{"compound": "HgGeS", "space_group": "Pmn21", "method": "PET-OMAD-S (machine-learned potential)", "wavenumber of the lowest-lying optical phonon at the Brillouin zone centre (negative if imaginary) [cm-1]": 25.82}